DFT results

At the rev-vdW-DF2 level, N in place of one Si atom in the top plane of the Ni/Si-terminated NiSi(111) surface (axes b < a < c, N relaxes off the site) (remark: this method missed its lab check on pure metals) shows a reaction energy of N-for-Si substitution by NH3 gas, with 3/2 H2(g) and solid Si as by-products of 1.46 eV and a solute segregation energy (zero at the corresponding site 4.9 Å deep, negative where this site is more stable) of -2.38 eV.
According to r2SCAN+rVV10 on rescaled rev-vdW-DF2 geometries, P_Si in WSi2(112) (tetragonal phase, Si termination, depth 4.4 Å) (remark: the same calculation in rev-vdW-DF2 missed its lab check on pure metals) has a reaction energy of P-for-Si substitution by PH3 gas, with 3/2 H2(g) and solid Si as by-products of -0.06 eV.
According to RPBE on rescaled rev-vdW-DF2 geometries, I_Mo defect at a depth of 2.3 Å in Mo/Si-terminated tetragonal MoSi2(110) (I relaxes off the site) (remark: the same calculation in rev-vdW-DF2 missed its lab check on pure metals; a host atom moved far off its site; metastable, as a structure with a displaced host atom lies over 1 eV lower) has a ΔE for host + HI(g) → host with I replacing one Mo + ½ H2(g) + Mo(s) of 6.34 eV and a solute segregation energy (zero at the corresponding site 4.6 Å deep, negative where this site is more stable) of -2.09 eV.
According to rev-vdW-DF2, O in place of one Si atom in the top plane of the Ru/Si-terminated CsCl-type RuSi(110) surface (O relaxes off the site) (remark: this method missed its lab check on pure metals; metastable, as the impurity lies lower away from the site) has a substitution energy of O for Si (O referenced to gas-phase H2O minus H2, Si to solid Si) of 2.15 eV and a solute segregation energy (zero at the corresponding site 4.2 Å deep, negative where this site is more stable) of -1.30 eV.
According to BEEF-vdW on rescaled rev-vdW-DF2 geometries, a substitutional Pt atom in the top layer of Mo(100) (remark: the same calculation in rev-vdW-DF2 missed its lab check on pure metals) has an energy to replace one molybdenum atom with platinum using the elemental solids as reservoirs of -1.62 eV and a solute segregation energy (zero at the corresponding site 4.6 Å deep, negative where this site is more stable) of -1.86 eV.
At the r2SCAN+rVV10 on rescaled rev-vdW-DF2 geometries level, one Cu solute atom at a substitutional site 4.0 Å under the FM Co(0001) surface (remark: the same calculation in rev-vdW-DF2 missed its lab check on pure metals) shows a substitution energy of Cu for Co relative to solid Cu and ferromagnetic bulk Co of 0.49 eV.
According to r2SCAN+rVV10 on rescaled rev-vdW-DF2 geometries, Zr substituting for one Al atom at a depth of 5.8 Å in Al-terminated RuAl(100) (remark: the same calculation in rev-vdW-DF2 missed its lab check on pure metals) has an energy to replace one aluminum atom with zirconium using the elemental solids as reservoirs of -0.07 eV.
At the RPBE on rescaled rev-vdW-DF2 geometries level, Ta substituting for one Al atom at a depth of 4.0 Å in Al-terminated Al3Ta(110) (remark: the same calculation in rev-vdW-DF2 missed its lab check on pure metals) shows an energy to replace one aluminum atom with tantalum using the elemental solids as reservoirs of 0.86 eV.
According to PBEsol on r2SCAN geometries, substitutional aluminum on an tantalum site in a-Ru50Ta50 (mean over sites) (remark: not checked against measurements; a learned potential made the glass; only 2 sites gave a value) has a formation energy of the substitutional atom, bulk Al and Ta references of -0.18 eV.
At the BEEF-vdW on rescaled rev-vdW-DF2 geometries level, Nb substituting for one Ti atom at a depth of 1.8 Å in Si-terminated C54 TiSi2(111) (axes a < b < c) (remark: the same calculation in rev-vdW-DF2 missed its lab check on pure metals; the clean surface is partly reconstructed) shows an energy to replace one titanium atom with niobium using the elemental solids as reservoirs of 0.13 eV.
According to rev-vdW-DF2, substitutional S at a lattice site 0.8 Å below the stepped Ru(10-15) surface (S relaxes off the site) (remark: this method missed its lab check on pure metals; metastable, as the impurity lies lower away from the site) has a substitution energy of S for Ru (S referenced to gas-phase H2S minus H2, Ru to solid Ru) of -0.64 eV and a solute segregation energy (zero at the corresponding site 3.9 Å deep, negative where this site is more stable) of -2.37 eV.
At the r2SCAN+rVV10 on rescaled rev-vdW-DF2 geometries level, As in place of one Ti atom in the top plane of the Ti(0001) surface (remark: the same calculation in rev-vdW-DF2 missed its lab check on pure metals; magnetic, but relaxed without spin) shows a reaction energy of As-for-Ti substitution by AsH3 gas, with 3/2 H2(g) and solid Ti as by-products of -3.86 eV and a solute segregation energy (zero at the corresponding site 4.5 Å deep, negative where this site is more stable) of -1.21 eV.